First-principles data

When a surface Ru atom (bonded to O and 9 Ru, and to Ga of the adsorbate; 1.1 Å below the adsorbate-free surface's top heavy atom; one of 3 alike) beside reacted GaEt3 (split into C4H10Ga (on Ru) and C2H5 (on Ru)) on Ru(0001)-(2×2) with 0.25 ML of O in hcp sites (areal coverage of 0.99 per square nanometer) is calculated with r2SCAN ΔSCF on r2SCAN+rVV10 geometries (remark: its lab check passed, but had no case like this; other products may be lower), the Ru 3d5/2 binding energy (referenced to the Fermi level, calibrated to one measured line) is 280.05 eV, the Ru 3d5/2 binding energy shift relative to the substrate peak is 0.06 eV, the Ru 3d5/2 core-level shift excluding final-state screening, relative to the same line of the substrate is 0.12 eV and the final-state term of ΔE_B(Ru 3d5/2) relative to the substrate peak is -0.06 eV.

We ran ωB97M-V//ωB97X-D3(BJ) on gas-phase fragmentation of the ZnCl(NiPr2)⁻ anion to ZnCl⁻ and neutral NiPr2 (remark: not checked against measurements) and found that its E_diss at 0 K is 1.26 eV.

We ran HISS on an N vacancy near the interface of SiO2 on Si3N4 (6.2 Å into the amorphous Si3N4 from interface 2, at a site bonded to 3 Si) (remark: one site in one model; a metastable level in HSE06; a nearby site is lower; a lower state of another sort isn't counted; the same calculation in HSE06 missed its lab check) and found that its E_t − E_v (+2/+1), a-Si3N4 is 1.08 eV.

When a substitutional Ti impurity at the Ga site (Ti(Ga)) in zinc-blende gallium arsenide (charge +1, defect conc. 1E20 cm-3, w/o free-carrier scattering) is calculated with r2SCAN + T-matrix and Boltzmann transport (remark: this method missed its lab check on dopants that give free carriers), the LTC at 300 K with the defect modelled solely by its mass difference ΔM is 40.6 W m⁻¹ K⁻¹.

When the gas-phase DEA pathway of W(PF3)3 with W(PF3)2⁻ as the ionic fragment and PF3 as the neutral fragment is calculated with PBE0-D3(BJ)//ωB97X-D3(BJ) (remark: not checked against measurements), the thermochemical threshold at 0 K is 0.92 eV.

We ran rev-vdW-DF2 on the step in which adsorbed MoCl5 and adsorbed B react to give adsorbed MoCl4 and adsorbed BCl on Mo(321) (remark: this method puts whole depositions too far uphill) and found that its ΔE_r (each adsorbed species calculated separately) is -0.39 eV.

We ran rev-vdW-DF2 on N(CH3)3 adsorbed on Al/Ni-terminated NiAl(110) (remark: this method missed its lab check) and found that its adsorption energy E_ads (negative = bound) is -1.01 eV and its energy of formation from CH4(g), NH3(g) and H2(g) is 1.61 eV.

When Ga on Hf's site next to interstitial H in HfZrO4 in Pc (polar orthorhombic phase, Hf and Zr in alternate (001) planes, charge 0, C1 symmetry, local vibrational mode: the highest of 2, mainly a stretch of O-H) is calculated with r²SCAN (remark: the neighbours' giving way would lower it by roughly 3%), the 1D anharmonic fundamental frequency along this mode is 3244 cm^-1, the anharmonic v = 0 → 2 transition wavenumber is 6255 cm^-1, the anharmonic fundamental frequency with H replaced by D is 2404 cm^-1, the frequency ratio r = ω_H/ω_D including anharmonicity is 1.349 and the relative anharmonic shift from the harmonic wavenumber is -6.3 %.